Simulation summary

r2SCAN on HSE06 geometries gives C substituting for O complexed with C substituting for O in monoclinic zirconium dioxide (No. 14) (charge -1, spin 1/2, on the O site with 4 Zr at a mean 2.21 Å and the O site with 3 Zr at a mean 2.09 Å, about C1 symmetry, nucleus: Zr with 6 O at 2.11 to 2.21 Å and 1 C at 2.41 Å, 2.95 Å from the atom with the most spin) (remark: hardly checked against measurements for such a metal; this charge is never the stable one; the orbital term is left out, and may be large; the isotropic part lacks core polarization; in a test radical the isotropic part was over 25% off the all-electron value) a ⁹¹Zr dipolar hyperfine term T (A∥ = a$_{iso}$ + 2T) of -5.90 MHz. DFT-HSE06 gives P substituting for Si complexed with P substituting for Si in zircon-type ZrSiO$_4$ (charge +1, spin 1/2, about Cs symmetry, nucleus: Zr with 8 O at 2.18 to 2.37 Å, with the most spin) (remark: hardly checked against measurements for such a metal; this charge is never the stable one; the orbital term is left out, and may be large; the isotropic part lacks core polarization) a ⁹¹Zr dipolar hyperfine term T (A∥ = a$_{iso}$ + 2T) of 27.8 MHz. r2SCAN on HSE06 geometries gives Ti substituting for Hf complexed with Ga substituting for Hf in HZO (No. 7) (polar orthorhombic phase, Hf and Zr in alternate (001) planes, charge 0, spin 1/2, about C1 symmetry, nucleus: Zr with 7 O at 2.03 to 2.29 Å, 3.53 Å from the atom with the most spin) (remark: hardly checked against measurements for such a metal; a lower, rearranged state exists; the isotropic part lacks core polarization; in a test radical the isotropic part was over 25% off the all-electron value) a ⁹¹Zr dipolar hyperfine term T (A∥ = a$_{iso}$ + 2T) of -0.50 MHz. PBEsol on HSE06 geometries gives Zn on Al's site next to Zr on Al's site in wurtzite AlN (P63mc) (charge -1, spin 1/2, about Cs symmetry, nucleus: Zr with 5 N at 1.99 to 2.70 Å, part of the defect and with the most spin) (remark: hardly checked against measurements for such a metal; the orbital term is left out, and may be large; the isotropic part lacks core polarization) a ⁹¹Zr dipolar hyperfine term T (A∥ = a$_{iso}$ + 2T) of 18.1 MHz. DD-PBE0 on HSE06 geometries gives Ti on Hf's site next to Zr on Hf's site in monoclinic HfO2 (P21/c) (charge -1, spin 1/2, about C1 symmetry, nucleus: Zr with 7 O at 2.03 to 2.29 Å, part of the defect, 3.85 Å from the atom with the most spin) (remark: hardly checked against measurements for such a metal; the isotropic part lacks core polarization) a ⁹¹Zr dipolar hyperfine term T (A∥ = a$_{iso}$ + 2T) of -0.25 MHz. PBEsol on HSE06 geometries gives Zr on La's site next to interstitial O in hexagonal La2O3 (P-3m1) (charge 0, spin 1/2, about Cs symmetry, nucleus: Zr with 5 O at 2.01 to 2.13 Å, part of the defect, 3.33 Å from the atom with the most spin) (remark: this charge is never the stable one; the isotropic part lacks core polarization) a ⁹¹Zr dipolar hyperfine term T (A∥ = a$_{iso}$ + 2T) of -2.54 MHz.